Calculated properties

Formula & Symmetry & Method & Shear modulus [GPa] & Young's modulus [GPa] \\
\hline
Ag$_{3}$HgAl$_{2}$ & P$\bar{6}$m2 & r2SCAN meta-GGA & 35 & 93 \\
Ca$_{3}$YO$_{4}$ & Pm$\bar{3}$m & r2SCAN meta-GGA & 88 & 216 \\